Simulation summary

With r2SCAN+rVV10, we obtain for NEt3 adsorbed on Si(100)-(2×1), with one H on each dimer atom (molecular adsorption, coverage 0.85 nm⁻²) a deformation energy of the substrate of 0.00 eV, an E(adsorbate in adsorbed geometry) − E(relaxed free adsorbate) of 0.02 eV, an interaction energy of the strained adsorbate and surface in the distortion/interaction analysis of -0.40 eV and an adsorption energy contribution from nonlocal vdW correlation of -0.32 eV.